formula, system, method, remark, result
bare Rh(111), "ordered monolayer of the carboxylic acid C8H8O2 (R-COOH → RCOO* + ½ H2, R = benzyl), 4.6 molecules per nm², 2 per cell", rev-vdW-DF2, not checked against measurements, "energy of reaction per attached molecule starting from the unfunctionalised substrate and the gas (negative if downhill) -1.15 eV; ΔE_rxn per unit area (vs uncoated surface + gas, negative if exothermic) -5.3 eV/nm²; work function Φ of the uncoated substrate 5.46 eV"
bare rutile TiO2(110), "ordered monolayer of the carboxylic acid C11H5F17O2 (R-COOH → RCOO* + H*, R = 1H,1H,2H,2H-perfluorodecyl, H* on a surface anion), 2.61 molecules per nm², 1 per cell", r2SCAN+rVV10 on rev-vdW-DF2 geometries, not checked against measurements; sensitive to the slab's thickness, energy of reaction per attached molecule starting from the unfunctionalised substrate and the gas (negative if downhill) -2.82 eV